Computed values

1. polar orthorhombic (Pca21) ZrO2 with Ca on 6.25% of the cation sites and compensating vacancies on 3.12% of the O sites, (001) film at +2% biaxial strain, one quasi-random Zr30Ca2O62 cell: DFT-PBEsol (remark: not checked against measurements; the polar phase is strongly distorted) lattice constant a 5.310 Å, lattice constant b 5.180 Å, lattice constant c 5.063 Å
2. hydroxylated anatase TiO2(001), with 4.7 terminal OH per nm², reaction OH* + CF3COOH → O2CCF3* + H2O (surface group's replacement), 1.28 nm² cell: rev-vdW-DF2//r2SCAN+rVV10 (remark: not checked against measurements; a higher saddle may lie on the way; the saddle covers only a later part of the step; the saddle covers only part of the step) reverse barrier from the adsorbed products 0.01 eV
3. SiH$_{3}$Cl* → SiH$_{3}$* + Cl* on the Ni-terminated (100) surface of δ-Ni$_{2}$Si (b < a < c setting) with 5.7 CO/nm² preadsorbed, 1.05 nm² cell: r2SCAN+rVV10//rev-vdW-DF2 (remark: not checked against measurements; the layer rearranges into a higher form than its reference, and a lower one may exist; it may split as it lands) ΔE$_{r}$ (each adsorbed species calculated separately) 0.01 eV
4. a Si dangling bond (backed by three Si) with added Cl near the interface of SiO2 on Si0.75Ge0.25(001) strained to Si, 0.8 Å into the Si0.75Ge0.25 from interface 2: DFT (r2SCAN) (remark: one site in one model; the site was built around H, so may be tight; a lower structure may be missing; not checked against measurements) defect passivation energy with a reservoir of Cl$_{2}$ molecules and a mid-gap Fermi level in Si$_{0.75}$Ge$_{0.25}$ (negative for an exothermic reaction) -2.15 eV, energy of passivation by HCl with release of 1/2 H$_{2}$ (exothermic if negative), Fermi level at mid-gap of Si$_{0.75}$Ge$_{0.25}$ -1.18 eV
5. bixbyite In$_{2}$O$_{3}$ (Ia$\bar{3}$), tellurium substitutional on oxygen, net spin 1 μB at charge +1 and 0 μB at charge 0: DFT (r2SCAN) (remark: one charge is never the lowest (negative U); such barriers missed their lab check, and real ones can be far lower) classical thermal barrier for electron capture from the 1D configuration-coordinate model, starting charge state +1 0.12 eV
6. Ga diffusion along the Σ11 (113)[1$\bar{1}$0] symmetric tilt grain boundary in fcc Rh: RPBE (remark: the same calculation in r2SCAN missed its lab check) diffusion barrier of the Ga_RhV_Rh pair along [1$\bar{1}$0] 0.87 eV, diffusion barrier of the Ga_RhV_Rh pair along [33$\bar{2}$] 1.57 eV, barrier to gallium migration by an interstitial or interstitialcy mechanism along [1$\bar{1}$0] 1.60 eV, barrier to gallium migration by an interstitial or interstitialcy mechanism along [33$\bar{2}$] 1.73 eV
7. amorphous HfO2 with 6.7 OH per nm², F atom (bonded to C) of intact adsorbed CH2F2, coverage 0.84 per nm²: HSE06 ΔSCF on r2SCAN+rVV10 geometries (remark: not checked against measurements; one small patch, and a learned potential made the glass) ΔBE(F 1s) vs. F bonded to C in CH$_{2}$F$_{2}$(g) -1.08 eV
8. amorphous In-Ga-Zn oxide (In:Ga:Zn = 3:1:2), Zn atom (bonded to 4 O; 2.99 Å from the defect) at an O vacancy holding one H (charge +1; as H on metal; the missing O was bonded to 3 In and 1 Ga; nearest metals Ga at 1.9 Å, In at 2.2 Å, In at 2.3 Å, In at 2.7 Å and Zn at 3.0 Å): HSE06 on r2SCAN geometries (remark: such values missed their lab check; a learned potential made the glass) QCC C_Q for Zn-67 30.7 MHz